Computed values

One impact of a neutral 5 eV H atom on Cl-passivated 2×1 Si(100) surface with each dimer atom capped by a single Cl (incident along the surface normal, aim point 0.1 Å from the topmost Si, trajectory 0.75 Å from Cl (1.9 Å above the top) and 0.10 Å from a top Si, T = 0 K, at peak force on the projectile) was studied in RPBE on r2SCAN geometries (remark: not checked against measurements; one trajectory, not a mean), where its potential energy referenced to the undisturbed surface and a distant projectile equals 4.09 eV.